Computed values

the intermediate in the aqueous oxidation of the Ga-P bond of GaCl2(H2O)-PH2 (a cluster model of GaP) by Br2, 3 further explicit waters, etchant at 1 mol/L, multistep oxidation; at this point: with the bond whole and no new group other than water on the metal after the oxidant has split by ωB97M-V/SMD//B3LYP-D4 → Wiberg index of the scissile Ga–P bond to the leaving group 0.50